Simulation summary

CaCu3Si [I4mm] by r²SCAN+SOC -> formation energy from the elements -0.22 eV atom⁻¹
VIr3 [P63/mmc] by r²SCAN+SOC -> formation energy from the elements -0.55 eV atom⁻¹
TiHfSb [I4mm] by r²SCAN+SOC -> formation energy from the elements -0.45 eV atom⁻¹
InTlSe2 [R3m] by DFT (PBEsol) -> formation energy from the elements -0.37 eV atom⁻¹
Mg2AuAlTe4 [I-42m] by PBEsol+D3(BJ) -> formation energy from the elements -0.43 eV atom⁻¹
ZrPdSi [F-43m] by PET-OMAD-S (machine-learned potential) -> formation energy from the elements -0.81 eV atom⁻¹
InGaTeS2 [Cmc21] by DFT-LDA -> formation energy from the elements -0.60 eV atom⁻¹
ordered Hf0.5Zr0.5S1.5Te0.5 [P3m1] by optB86b-vdW -> formation energy from the elements -1.50 eV atom⁻¹
LaCuP2 [I-4m2] by r2SCAN meta-GGA -> formation energy from the elements -1.00 eV atom⁻¹
ordered CuAlSe0.5S1.5 [C2] by r2SCAN meta-GGA -> formation energy from the elements -0.93 eV atom⁻¹
PbGe3Si [Imm2] by DFT (PBEsol) -> formation energy from the elements 0.19 eV atom⁻¹
B3PN2 [Cmcm] by rVV10 -> formation energy from the elements -0.64 eV atom⁻¹